Computed values

| compound | symmetry | case | theory | remark | ΔE_f [eV atom⁻¹] |
|---|---|---|---|---|---|
| CoIn2GeO6 | #146 | - | DFT-r2SCAN | - | -1.70 |
| SnGeC10 | #156 | - | DFT-HSE06 | doubtful: it includes the strain energy of another functional's geometry | 0.95 |
| Ag5CuO2Te | #123 | - | DFT-PBEsol | - | -0.02 |
| Fe3CoPt2Ni2 | #47 | - | TM | doubtful: it includes the strain energy of another functional's geometry | -0.15 |
| IrCo5Ni | #63 | - | DFT-r2SCAN | doubtful | 0.00 |
| Au5In | #10 | - | BEEF-vdW | - | -0.07 |
| Ag8Zr | #139 | - | DFT (LDA) | - | 0.03 |
| MgZnSi2P4O16 | #12 | - | mBEEF | doubtful: it includes the strain energy of another functional's geometry | -2.58 |
| LuPd5Al4 | #123 | - | rev-vdW-DF2 | doubtful: it includes the strain energy of another functional's geometry | -0.86 |
| CeCo2Ga2 | #139 | - | DFT-PBEsol | - | -0.38 |
| Ta6VCrMn8 | I4/mmm | - | DFT (LDA) | doubtful: it includes the strain energy of another functional's geometry | -0.18 |
| TaW6Ru | P4/mmm | - | rSCAN | - | 0.05 |
| Zr4Te5S3 | #8 | - | rVV10 | - | -1.15 |
| Mn4Fe8CoNi | #5 | - | DFT-PBEsol | doubtful | 0.01 |
| Ta3ZrW2C3 | #156 | - | SCAN | doubtful: it includes the strain energy of another functional's geometry | -0.40 |
| Fe5Pt4Ni | #123 | - | DFT (LDA) | doubtful: it includes the strain energy of another functional's geometry | -0.06 |
| Zr3NbGa2C2 | P-6m2 | - | MACE-MPA-0 (machine-learned potential) | - | -0.71 |
| NiAgAl3 | #8 | - | DFT-PBEsol | - | -0.22 |
| RbPbGeO3F | P-6m2 | - | DFT-r2SCAN | - | -1.72 |
| FeCoAl | #107 | - | DFT-HSE06 | doubtful: it includes the strain energy of another functional's geometry | -0.26 |
| Mg2Ge2P3As | #6 | P1 atomic arrangement with 58% mixed pairs | PET-MAD-S 1.6 (machine-learned potential) | - | -0.32 |
| WGaF6 | F-43m | - | r2SCAN+SOC | - | -2.38 |
| cadmium metagermanate perovskite | - | - | DFT-PBEsol | - | -1.47 |
| CaIn2Te4 | #97 | - | DFT-PBEsol | - | -0.61 |